Simulation summary

compound; case; theory; interatomic distance of the newly created P-In bond in the reaction product [Å]; interatomic distance of the newly created H-P bond in the reaction product [Å]
clean InP(111)A-2×2; "reaction PH2C(CH3)3(g) → PHC(CH3)3* + H* (dissociative adsorption; PHC(CH3)3 goes to the In atom and H to the P atom) at two bonded surface atoms (bare In and bare P), 1.80 nm² cell"; r2SCAN+rVV10; 2.54; 1.42